Simulation summary

crystal; symmetry; system; functional; remark; result
Cd2TeCl2; #164; -; rev-vdW-DF2; -; "density of states within about 0.2 eV of the Fermi level 0.086 states/eV per atom; shear modulus (Hill average) 13.69 GPa; Young's modulus (Hill average) 35.44 GPa; elastic constant C11 60.86 GPa; elastic constant C12 26.59 GPa; elastic constant C13 17.99 GPa"
RhNiCu3Al5; #99; -; HSEsol; -; density of states within about 0.2 eV of the Fermi level 0.231 states/eV per atom
YRuPO; #129; biaxially strained by +0.5% in the (001) plane; HISS; -; density of states within about 0.2 eV of the Fermi level 0.217 states/eV per atom
C40 TiSi2; #180; biaxially strained by -2% in the (10-10) plane; LDA; -; "density of states within about 0.2 eV of the Fermi level 0.393 states/eV per atom; energy relative to the unstrained cell 15.08 meV/atom; mean in-plane stress, positive in tension -9.259 GPa"
Au2NiSn; P4/mmm; -; WC; -; "density of states within about 0.2 eV of the Fermi level 0.647 states/eV per atom; mean Fermi velocity 5.094 10⁵ m/s"
ordered Mg0.5Zn0.5NbPt2; #166; -; HSE06; -; density of states within about 0.2 eV of the Fermi level 0.467 states/eV per atom
MnCu2Ga; #216; -; WC; -; "density of states within about 0.2 eV of the Fermi level 0.405 states/eV per atom; mean Fermi velocity 6.255 10⁵ m/s; spin polarisation near the Fermi level -12.14 %; largest spin moment on one atom 3.245 μB"
In2Ga7; #162; -; PBEsol+D3(BJ); doubtful; density of states within about 0.2 eV of the Fermi level 0.331 states/eV per atom